DFT results

ferroelectric LiO₃Ta (space group R3c, No. 161), rhodium incorporated on the tantalum sublattice by hybrid DFT (HSE06) (remark: this charge state isn't settled) → d_NN(Rh–O) at q = 0 1.81 Å, Rh off-site displacement, q = 0 0.05 Å, d_NN(Rh–O) at q = -1 1.93 Å, Rh off-site displacement, q = -1 0.08 Å, d_NN(Rh–O) at q = -2 2.01 Å, Rh off-site displacement, q = -2 0.11 Å